Calculations on Ag2TiCl6 (P-31m, no. 162) with r²SCAN+rVV10 yield a calculated density of 3.95 g/cm³ and a cohesive energy of the solid of 3.46 eV/atom.